Calculated properties

DD-PBE0 on HSE06 geometries predicts that the complex formed by chlorine replacing carbon and a silicon-on-carbon antisite in 4H-CSi in P63mc (4H polytype, charge +2, spin 1/2, on the hexagonal site of C and the quasi-cubic site of C, about Cs symmetry, nucleus: C with 4 Si at 1.87 to 1.90 Å, 4.37 Å from the atom with the most spin, mean of 2 alike) has a carbon-13 contact hyperfine coupling of 20.9 MHz, an anisotropic ¹³C HFC A_aniso (A∥ = A_iso + 2A_aniso) of 1.16 MHz and a N↑ − N↓ in the atom's Voronoi cell of 0.013 electrons.

DD-PBE0 on HSE06 geometries gives Cd on C's site in C in Fd-3m (charge 0, spin 1, about C3v symmetry, nucleus: C with 4 C at 1.50 to 1.57 Å, 1.5 Å from the atom with the most spin, mean of 6 alike) a carbon-13 contact hyperfine coupling of -6.99 MHz, an anisotropic ¹³C HFC A_aniso (A∥ = A_iso + 2A_aniso) of 0.95 MHz and a N↑ − N↓ in the atom's Voronoi cell of 0.009 electrons.